DFT results

Within r2SCAN, ReGd6C3 (space group C2/m) is found to have a highest magnetic moment on any atom of 6.99 Bohr magnetons, a magnetization of 2.20 T and a magnitude of the spin polarisation P at the Fermi energy of 77 %.
Mo2BiLiO8 (space group I-4m2) was studied in r2SCAN, where its crystal density equals 5.04 g/cm³, its energy above the convex hull of competing phases equals 58 meV/atom and its cohesive energy per atom equals 5.13 eV/atom.
In3Ni6Ce (space group P6/mmm) was studied in PBE, where its magnetic moment equals 0.03 μ_B/atom.
Within r2SCAN, Mg2BaSi2 (space group I4/mmm) is found to have a formation enthalpy of -0.40 eV/atom.